Computed values

Task: estimate the MACE-MPA-0 (machine-learned potential) result for BaCaSbH (space group P63mc).
Answer: lowest zone-centre optic mode frequency (negative when imaginary) 43.49 1/cm

Q: What does rVV10 give for IrZrTe$_4$ (space group No. 10)?
A: The lowest zone-centre optic mode frequency (negative when imaginary) is -93.71 1/cm.

Q: What does PET-OMat-S (machine-learned potential) give for CsSrH$_3$ (space group No. 221)?
A: The lowest zone-centre optic mode frequency (negative when imaginary) is 57.00 1/cm.

Task: estimate the PET-OMat-S (machine-learned potential) result for BeCd$_2$HgS$_4$ (space group No. 121).
Answer: lowest zone-centre optic mode frequency (negative when imaginary) 49.26 1/cm